First-principles data

- orthorhombic N3 Sc2 Y1 (space group Immm, orthorhombic): SevenNet-0 (machine-learned potential) shear modulus (VRH average) 105.1 GPa, VRH Young's modulus 268.1 GPa
- Ru2Co3Si5 (space group P4/mmm), Ir substituting for Co (14-fold site), 1 in 12: DFT (PBEsol) D(E) averaged from about 0.4 eV below to about 0.4 eV above EF 0.530 states/eV per atom
- trigonal Ag1 Sb1 Se1 Te1(11-20) surface (space group P3m1, trigonal), 6.4-Å-thick slab: DFT (PBE) IP 4.62 eV
- ZrNbBSi (space group R3m): RPBE D(E) averaged from about 0.2 eV below to about 0.2 eV above EF 0.372 states/eV per atom, average Fermi velocity 3.885 10⁵ m/s
- Zr4C3N (space group Pm-3m): DFT (PBEsol) D(E) averaged from about 0.4 eV below to about 0.4 eV above EF 0.201 states/eV per atom, energy relative to the composition-weighted average of ZrN and ZrC in their Fm-3m forms -39.86 meV atom⁻¹
- rhombohedral C2 Si1 W1 (space group R3m, rhombohedral): DFT (r2SCAN) D(E) averaged from about 0.2 eV below to about 0.2 eV above EF 0.382 states/eV per atom, average Fermi velocity 3.485 10⁵ m/s
- InSb, (110) film, about 9 Å thick, with P for the outermost Sb: DFT (PBEsol) IP 4.85 eV
- Ge4CoSi11 (space group Cm), middle pair: DFT (PBEsol) (remark: doubtful: the reference from which the result counts may be unsound) binding energy Eb of the defect pair (negative for attraction) -0.591 eV
- monoclinic ordered PtGe0.5Si0.5 (space group Cm, monoclinic): DFT (LDA) V/N 15.3 Å³ per atom
- rhombohedral C2 In1 V1(11-20) surface (space group R3m, rhombohedral), 6.8-Å-thick slab: DFT (PBEsol) IP 4.09 eV
- rhombohedral ordered PbTe0.5S0.5 (space group R-3m, rhombohedral), point defect Cl_S, 1 out of 7: DFT (PBEsol) a 4.388 Å, c lattice constant 21.31 Å, average of the 6 shortest interatomic distances from the doping site 3.150 Å, change in cell volume per atom 1.097 %
- F2 Pb1 S2 Zr1, neutral point defect Pb_Zr in a sheet, 24-atom supercell, referenced to the pure elements: DFT (PBEsol) formation energy E_f 5.90 eV